First-principles data

With optB88-vdW//rev-vdW-DF2, we obtain for the reaction CH2C* → CHC* + H* on Al-terminated Al3Ti(110) (remark: the same calculation in rev-vdW-DF2 missed its lab check) an activation barrier from the adsorbed reactant of 1.23 eV.

Calculations on the gas-phase dissociative electron attachment e⁻ + MeCpH → MeCp⁻ + H (parent molecule: 1-methylcyclopentadiene) with PBE0-D3(BJ)//ωB97X-D3(BJ) (remark: not checked against measurements) yield a thermochemical threshold energy at 0 K of 1.71 eV.

With DD-PBE0, we obtain for oxygen interstitial in a-InGaZnO4 (at a site where it rests at charge 0 as a peroxide ion, with O bonded to Ga at 1.95 Å, Ga at 2.16 Å, and O bonded to Zn at 1.99 Å, Ga at 2.03 Å, Fermi level at the conduction band minimum, against ½O2) (remark: a learned potential made the glass; not checked against measurements, and a related check on crystals missed; one site in one model; includes a lasting rearrangement of the glass) a formation energy (charge -2) of -1.41 eV.

Calculations on the reaction MoF6 → MoF5* + F* on bare amorphous Al2O3 (1.11 nm² cell) with HSE06-D3(BJ)//r²SCAN+rVV10 (remark: r2SCAN+rVV10 missed its lab check on barriers; a higher saddle may lie on the way; one patch of a glass that a learned potential made) yield a transition-state energy (relative to the separated reactants) of -2.39 eV.

Calculations on the nearest metal to an H on metal at an O vacancy holding one H (charge -1; with two electrons trapped on metals) in non-crystalline Ga-Zn oxide of metal composition Ga:Zn = 1:5 with HSE06 ΔSCF on r²SCAN geometries (remark: not checked against measurements; a learned potential made the glass; some sites may ionize in a larger cell; most sites are probably less stable than at charge +1) yield a scatter (1σ) of the core-level Zn 2p binding-energy shift (over 5 sites where that is Zn) of 0.34 eV.

Calculations on an O atom (bonded to 2 Al at 1.75 to 2.05 Å and 1 Zr at 2.00 Å; 2.5 Å from the defect's centre; 0.5 Å into the amorphous Al2O3 from the interface) at an O vacancy (charge 0; 0.6 Å into the amorphous ZrO2 from the interface) in a stack of amorphous Al2O3 capped with amorphous ZrO2 with HSE06 (remark: one small model of the interface) yield an intrinsic-atomic-orbital (IAO) charge of O (ground state) of -0.80 e.

Calculations on the gas-phase reaction TiCp2Cl2 + NH3 → TiCpCl2(NH2) + CpH with r²SCAN-D4//PBE0-D3(BJ) (remark: not checked against measurements; the barrier from the reactants' complex may be much higher) yield an activation enthalpy at 298 K (one step, from separated reactants) of 87.6 kJ/mol.

Calculations on a Ge–B defect pair (Ge(Si)–B(Si)) in low quartz (SiO2) (charge 0, spin 1/2, about C1 symmetry, nucleus: Si with 4 O at 1.61 to 1.62 Å, 3.33 Å from the atom with the most spin) with HSE06 (remark: the isotropic part lacks core polarization) yield a principal ²⁹Si hyperfine value (smallest in size) of 0.46 MHz, a principal ²⁹Si hyperfine value (middle in size) of 0.47 MHz and a principal ²⁹Si hyperfine value (largest in size) of -0.69 MHz.

With r²SCAN+rVV10, we obtain for trisilylamine adsorbed on bare Ir(111) (coverage 0.98 per nm², reacted: split into Si3NH3 (on Ir) and 6 × H (on Ir), 6 Si-H bonds opened) a nonlocal dispersion term of the adsorption energy of -0.91 eV.

With r²SCAN+rVV10, we obtain for a top Al atom (originally bonded to 5 F) carrying 3 NH2 (the surface has 3 F fewer) on α-AlF3(01-12) (CN = 5 site) (1.92 nm² cell) (remark: a state may be metastable) a Bader charge of the Al atom of 2.57 e, a total Bader charge of the ligands of -2.38 e, an outward displacement of the Al atom of 0.10 Å, a length of the Al atom's shortest bond to the surface of 1.77 Å and a number of the Al atom's remaining bonds to the surface of 2.

With r²SCAN+rVV10//rev-vdW-DF2, we obtain for C36 Zn2Nb (remark: not checked against measurements) a harmonic enthalpy of formation at 298 K of -0.243 eV/atom.

With r²SCAN+rVV10//rev-vdW-DF2, we obtain for the elementary step CH3CH* + O* → CH2CH* + OH* on Ni(111) (remark: the same calculation in rev-vdW-DF2 missed its lab check) an activation barrier from the separately adsorbed reactants of 1.16 eV.

With r²SCAN+rVV10//rev-vdW-DF2, we obtain for the dissociation of adsorbed AlBr2Cl into adsorbed AlBr2 and Cl on the Al/Sc-terminated Al3Sc(111) surface (remark: this method puts whole depositions too far uphill) a reaction energy (each species adsorbed separately) of -0.15 eV.

With PBEsol ΔSCF on r²SCAN geometries, we obtain for an Ir-for-Hf substitution (Ir(Hf)) in monoclinic HfO2 (charge -1, atom: O with 1 Ir at 2.02 Å and 2 Hf at 2.03 to 2.07 Å, 2.0 Å from the defect) (remark: such values missed their lab check) a core-level O 1s binding-energy shift (relative to the same site in the perfect crystal) of 0.16 eV and a core-level O 1s binding-energy shift (relative to the mean over O's sites in the perfect crystal) of -0.08 eV.

Calculations on the gas-phase ion-pair formation e⁻ + MoO2(acac) → MoO2⁺ + acac⁻ + e⁻ (acac: acetylacetonato) with r²SCAN-D4//ωB97X-D3(BJ) (remark: not checked against measurements) yield a thermochemical threshold energy at 0 K of 11.10 eV.

With r²SCAN+rVV10, we obtain for one H2O molecule in porous organosilicate glass (SiCOH) with two methyl groups to three Si (modelled as Si27C18O45H54) (at one cell's lowest site, centred 2.34 Å from the nearest atom of the undisturbed glass, closest contact H to O 1.99 Å, at rest) (remark: the glass is a bond-switching model) a harmonic wavenumber of the guest with the glass held still (highest mode) of 3770 cm-1, a harmonic wavenumber of the guest with the glass held still (2nd highest mode) of 3680 cm-1, a harmonic wavenumber of the guest with the glass held still (3rd highest mode) of 1620 cm-1, a harmonic wavenumber of the guest with the glass held still (4th highest mode) of 520 cm-1, a harmonic wavenumber of the guest with the glass held still (5th highest mode) of 460 cm-1 and a harmonic wavenumber of the guest with the glass held still (6th highest mode) of 390 cm-1.